Simulation summary

Calculations on the N 1s core level of BN (space group P6_3/mmc) with HSE yield an EB referred to the valence-band maximum (VBM) of 395.82 eV.
Calculations on ZnCoF6 (space group R-3) with HSE yield an ε_inf of 3.07, a refractive index (RI) of 1.75, a n_max − n_min of 0.032, a R (below Eg) of 0.075 and an electronic polarizability volume of 8.76 Å³ per formula unit.
With r2SCAN+SOC, we obtain for BaAgBiSe3 (space group P2_1/m) (remark: The undoped crystal's own electrons and holes change the coefficient by 10 μV/K or more up to 10¹⁸ per cm³ at 600 K and up to 10¹⁹ at 900 K, and the second set's often at heavier doping and lower temperature too. Those values, of which some even have their sign reversed, hang on the gap, and on giving electrons and holes the same relaxation time. r2SCAN usually makes a gap too narrow. HSE06 gives these bands a gap of 1.00 eV) an intrinsic S at 600 K of -342 μV/K and an intrinsic S at 900 K of -242 μV/K.
Calculations on Mg2Ti3O8 (space group P63mc) with r²SCAN yield an ordinary refractive index of 2.283 and an index of refraction for c-polarized light of 1.822.
With r²SCAN, we obtain for rutile IrO2 an orientation-averaged linear expansion coefficient α(300 K) of 3.3 ×10⁻⁶ K⁻¹, an average linear CTE (300–1000 K) of 4.8 ×10⁻⁶ K⁻¹, a fully quasi-harmonic thermal expansion coefficient at 300 K of 3.4 ×10⁻⁶ K⁻¹, a thermal expansivity due to electrons of 0.1 ×10⁻⁶ K⁻¹, a mean Gruneisen coefficient γ(300 K) of 1.04 and a thermal pressure coefficient γV at 300 K of 2.8 MPa/K. Experiment gives it a linear thermal expansion coefficient of 1.7 10⁻⁶/K (along c, 300 K).
Calculations on AgCr(SO4)2 (space group C2/m) with HSE yield an ε_inf of 3.00, a refractive index (RI) of 1.73, a n_max − n_min of 0.054, a R (below Eg) of 0.072 and an electronic polarizability volume of 14.3 Å³ per formula unit.
Calculations on Mg2Ga2Te5 (space group P-3m1) (300 K) with r2SCAN+rVV10 yield a lattice heat conductivity of 2.8 W/m-K, an isotopically pure lattice thermal conductivity of 2.9 W/m-K, a κ_lat (grain size 100 nm) of 2.0 W/m-K, a lattice component of thermal diffusivity of 2.1 mm²/s, a volumetric heat capacity at constant volume of 1.34 MJ/(m³ K) and a heat-capacity-weighted relative anharmonic linewidth (% of phonon frequency) of 2.7.
With r²SCAN, we obtain for LaOSe (space group Cmce) (600 K) a lattice heat conductivity of 1.5 W/m-K, an isotopically pure lattice thermal conductivity of 1.5 W/m-K, a κ_lat (grain size 100 nm) of 1.3 W/m-K, a lattice component of thermal diffusivity of 0.76 mm²/s, a volumetric heat capacity at constant volume of 1.92 MJ/(m³ K) and a heat-capacity-weighted relative anharmonic linewidth (% of phonon frequency) of 7.3.